Simulation summary

1. alpha-Ga2O3 [R-3c], interstitial Si, charge +4, no free-carrier scattering, averaged over directions: HSE06 (partly with r2SCAN force constants) + T-matrix and Boltzmann transport (remark: the same calculation in r2SCAN missed its lab check on dopants that give free carriers; the defect's scattering is probably a little low) defect concentration for a 10% reduction in lattice thermal conductivity at room temperature 2.3e+19 per cm³, defect concentration for a 50% reduction in lattice thermal conductivity at room temperature 4e+20 per cm³
2. AlN, substitutional Co on the Al site, defects of charge +2, no scattering by free electrons or holes, mean over crystal directions: PBEsol (partly with r2SCAN force constants) + T-matrix and Boltzmann transport (remark: the same calculation in r2SCAN missed its lab check on dopants that give free carriers; the defect's scattering is probably a little low; from a small supercell, whose images affect the defect strongly) defect concentration for a 10% reduction in lattice thermal conductivity at room temperature 7.3e+18 per cm³, defect concentration for a 50% reduction in lattice thermal conductivity at room temperature 1e+20 per cm³